Crystal  Space group  System  Theory  Remark  Result
rhombohedral scandium trifluoride  R-3c  neutral H interstitial (H_i), 32-atom supercell, Sc-rich conditions  MACE-MPA-0+D3(BJ) (machine-learned potential)  -  energy of formation 2.24 eV
intermetallic Co2Ni(001) surface  I4_1/amd  film 5.2 angstroms in thickness  BEEF-vdW  doubtful: it includes the strain energy of another functional's geometry  specific surface energy 2.38 J m-2
Pd3NiSi3Ge  Pm  -  DFT (r2SCAN)  -  average distance from Ge to its 6 nearest neighbors 2.539 Å; average distance from Si to its 6 nearest neighbors 2.476 Å
Ta3Ti2C5  R-3m  neutral Ta-on-Ti antisite, 40-atom cell  DFT (r2SCAN)  -  near-Fermi-level density of states (DOS, window half-width ≈ 0.4 eV) 0.284 states/eV per atom
CsCl-type ruthenium aluminide  -  -  TM  -  near-Fermi-level density of states (DOS, window half-width ≈ 0.4 eV) 0.765 states/eV per atom
intermetallic MgZrIrIn(110) surface  F-43m  film 9.3 angstroms in thickness  DFT (r2SCAN)  -  ⟨dNN⟩ 2.703 Å; slab thickness d between the centres of the outermost atoms 9.009 Å; min. internuclear distance 2.621 Å
tantalum vanadium boride (TaVB3)  Cmcm  neutral B-on-vanadium antisite (B_V), 50-atom supercell, elemental reference states  MS-PBEl  doubtful: it includes the strain energy of another functional's geometry  energy of formation 4.76 eV
tungsten molybdenum chromium carbide (WMoCrC3)  P3m1  -  DFT (PBEsol)  without LO-TO splitting  maximum zone-center phonon frequency (no LO-TO splitting) 736 1/cm